α-quartz SiO2(0001) with initially 9.7 Q2 silanols (OH groups) per nm², after 2.8 HCl per nm² have adsorbed, simulation cell with a 1.44 nm² cross-section parallel to the surface
functional: r2SCAN+rVV10
remark: from a provisional projection
H-Cl ICOHP (avg.), added H attached to 1 Cl: -7.40 eV
mean hydrogen–chlorine bond order (ICOBI) for added hydrogen bound to 1 Cl: 0.79